With GW (G₀W₀@PBE), we obtain for Sn2CO6 in C2 a calculated energy band gap of 3.1 eV. Calculations on ordered Zn0.5Cd0.5CuF4 in No. 66 with r2SCAN yield a net magnetization of 0.2 μB/atom. With HSE06@PBE, we obtain for Hf2N2O in Cmc21 a calculated minimum direct energy gap of 4.526 eV. Calculations on B2NP in No. 160 with LDA yield a lowest zone-center optical phonon frequency (negative if imaginary) of 300.9 1/cm.